With r²SCAN+rVV10, we obtain for InBi (P4/nmm) (-2% uniaxial strain along [110]) (remark: doubtful: the k-mesh, or the interpolation on it, may be too coarse) a density of states within about 0.2 eV of the Fermi level of 0.226 states/eV per atom and a mean Fermi velocity of 6.090 10⁵ m/s. With MACE-MPA-0 (machine-learned potential), we obtain for V5Mo (P-3m1, #164) an energy of formation of -0.1 eV/atom. Calculations on TlSe-type InGaTe2 with PBEsol yield a volume of 28 Å³/atom. With SCAN, we obtain for Ga3InAs4 (P3m1, #156) (remark: doubtful: the gap is so narrow that the bands may be crossed or inverted) a calculated smallest direct gap of 0.099 eV. Measurements on In0.25Ga0.75As (alloy, F-43m) find a band gap of 1.18 eV (film, strained on GaAs, optical measurement).